DFT results

PBEsol run on HfInZn (P4/nmm) (remark: doubtful: the cell is unstable against strain in DFT) finished: elastic stiffness coefficient c11 = 117.7 GPa, elastic stiffness coefficient c12 = 35.61 GPa, elastic stiffness coefficient c13 = 62.65 GPa, elastic stiffness coefficient c33 = 85.02 GPa, elastic stiffness coefficient c44 = -67.59 GPa
PET-MAD-S 1.6 (machine-learned potential) run on PdRuTi4 (P4/mmm), -2% equibiaxial strain in (001) (remark: without LO-TO splitting) finished: maximum zone-center phonon frequency (no LO-TO splitting) = 317 1/cm
HLE16 run on Al2In3P4As (Imm2) finished: electron band mass = 0.14 mₑ
MACE-MPA-0 (machine-learned potential) run on Ti3HfCN2 (Imm2) finished: E_f = -1.3 eV/atom
r2SCAN run on K3NaSiCN4 (Cm) finished: ⟨ε_∞⟩ = 2.937, n_avg (long-wavelength limit, mean over directions) = 1.714
PBEsol run on LiNbO3-type ZnGeO3 (R3c) finished: volume = 10 A^3/atom
r2SCAN run on Cr3Si (Fm-3m), +0.8% [001] uniaxial strain (remark: doubtful) finished: total magnetic moment per atom = 0.5 μB/atom
PBEsol run on W6B3C (Amm2) finished: volume = 11 A^3/atom